{"compound": "C8H6O5Zn", "space_group": "C2/c", "method": "r2SCAN + spin-orbit coupling", "spin splitting of the valence band [meV]": 0.00, "VB spin-splitting coefficient α [eV Å]": 0.00, "conduction band spin-splitting energy [meV]": 0.00, "SOC-induced spin-splitting parameter α (conduction band) [eV Å]": 0.00}